Simulation summary

tetragonal Fr3YF6 (I4/m, no. 87); r2SCAN; direction-averaged optical dielectric constant: 2.280; n_avg (long-wavelength limit, mean over directions): 1.510; optical anisotropy Δn (n_e − n_o): 0.012
rhombohedral Y4Ga2Al (R-3m, no. 166); BEEF-vdW; ΔH_f: -0.40 eV per atom
rhombohedral Ba2AgCu (R3m, no. 160), (11-20) in-plane biaxial strain of -2%; HSE06; mean atomic volume: 39.1 Å^3/atom
monoclinic Ti5Al2 (C2/m, no. 12), at p = 3 GPa; HISS; mean atomic volume: 16.1 Å^3/atom